DFT results

Compound  Case  Functional  Remark  Result
elemental silicon  Zn_Si–Niᵢ, charge 0, spin 1, about C3v symmetry, nucleus: Ni with 1 Zn at 2.30 Å and 6 Si at 2.48 to 2.59 Å, part of the defect and with the most spin  PBEsol on HSE06 geometries  transition-metal guests' couplings missed their lab check; the ground state is unsure; the orbital term is left out, and may be large  b(⁶¹Ni) (A∥ = a_iso + 2b) -4.93 MHz
formation of [Fe(C₂H₈N₂)₃]³⁺ from [Fe(C₂H₈N₂)₂(H₂O)₂]³⁺ and C₂H₈N₂ in aqueous solution with release of 2 H₂O  ligand, in any protonation state: ethylenediamine  ωB97M-V/SMD//B3LYP-D4 with no outer waters  this method missed its lab check; the method's mean absolute error on like measurements is 9.3 log units  log10 of the association constant at 25 °C 19.0; ΔrG° at 25 °C -108.5 kJ mol⁻¹
the reaction Ni(CH2CHCH2)2* → Ni(CH2CHCH2)(CH2CHCH)* + H* on Al/Ni-terminated NiAl(110) precovered with 22.4 Ni per nm²  0.94 nm² cell  harmonic transition-state theory on RPBE//rev-vdW-DF2  the surface itself rearranges; may be too fast, as any rise to the separated fragments isn't counted  common logarithm of the reaction probability per molecule striking the surface from the gas at 300 °C 0.0
reaction Ru(CH2CHCHCH2)(PhEt)* → Ru(CH2CHCHCH)(PhEt)* + H* on Ru(10-15) precovered with 5.9 CO per nm²  1.69 nm² cell, PhEt: ethylbenzene  rev-vdW-DF2  this method missed its lab check on clean surfaces' barriers; any barrier to entering the layer is left out  Ea,app (from the gas-phase reactant) -3.39 eV
As vacancy near the interface of Al₂O₃ on an As-terminated GaAs(001) surface  3.6 Å into the GaAs from interface 1, the upper As-terminated (001) face of GaAs against Al2O3, at a site bonded to 4 Ga  TASK  one site in one model; includes a wider rearrangement of the stack; the defect moves or rebonds away from this site; not converged with the cell's size; the same calculation in HSE06 missed its lab check  (+1/-1) charge transition level above the VBM of GaAs 0.45 eV
low quartz (silicon(IV) oxide)  C_O–Kᵢ, lowest-energy structure taken separately for each charge  HSE06  the supercell may bias an open shell's anisotropy; not checked against measurements  lowest eigenvalue of the elastic dipole tensor in charge state 0 (positive for lattice expansion) 3.0 eV; middle principal value of the elastic dipole tensor Pij at q = 0 (positive = expands the crystal) 3.9 eV; maximum eigenvalue of the elastic dipole tensor Pij for q = 0 (positive = expansive) 8.2 eV
H₃PO₄ attack on a Si(OH)₃-OSiH₃ cluster representing SiO₂ with Si–O bond rupture in aqueous medium  microsolvated by 4 extra waters, 1 mol/L etchant, associative route  ωB97M-V/C-PCM//B3LYP-D4  this method missed its lab check; the change with temperature is unreliable  log₁₀(k_TST/s⁻¹) per bond (80 °C, [etchant] = 1 M) -0.2; log₁₀(k_TST/s⁻¹) per bond (160 °C, [etchant] = 1 M) 0.1
bare RuAl(110)  ordered monolayer of the amine C6H7N (R-NH2 → RNH2*, R = phenyl), 3.99 molecules per nm², 2 per cell  BEEF-vdW on rev-vdW-DF2 geometries  this kind of calculation missed its lab check; r2SCAN+rVV10's magnetism here may be an artefact; such changes were mostly too negative  ΔΦ -1.84 eV